[HSE06 ΔSCF on r2SCAN+rVV10 geometries] HfO2(-111) (monoclinic, hydroxylated, 2.3 terminal OH nm⁻² + 2.3 bridging OH nm⁻²), surface Hf atom (bonded to 6 O, and to N of the adsorbate; 1.8 Å below the adsorbate-free surface's top heavy atom; one of 2 alike) beside the adsorbed product of the step O-H* + Hf(NEtMe)4 → O-Hf(NEtMe)3* + HNEtMe, adsorbate coverage of 0.76 per nm² (remark: its lab check passed, but had no case like this; the product may have lower forms; less sure for a transition metal in a compound): core-level Hf 4f7/2 binding-energy shift (relative to the substrate's own line) = -0.01 eV